Computed values

When the (001) surface of AuTeI in P21/c (14.3 Å film) is calculated with r2SCAN meta-GGA, the surface energy is 0.19 J/m2.